Calculated properties

Calculations on Ge₂Sn₄SiC (space group No. 38) (+0.8% strain applied along the [100] axis) with r2SCAN+D3(BJ)-ATM yield a DOS within ~0.2 eV of EF of 0.158 states/eV per atom, an energy difference ΔE with respect to the unstrained lattice of 0.370 meV per atom and a uniaxial stress (+ tensile, − compressive) of 0.642 GPa.

Calculations on ordered Ba₀.₂₅Sr₀.₅Ca₀.₂₅Te (space group No. 10) ((100) biaxial strain, ε = -0.5%) with MGGAC yield a calculated Eg of 2.42 eV.

Calculations on KO₂F₂ (space group No. 12) with HSE06 (remark: without LO-TO splitting) yield a highest optical phonon frequency at Γ of 1795 cm⁻¹.

With HSE06, we obtain for Ba₂SiTe₄ (space group No. 11) an E_form of -1.25 eV atom⁻¹.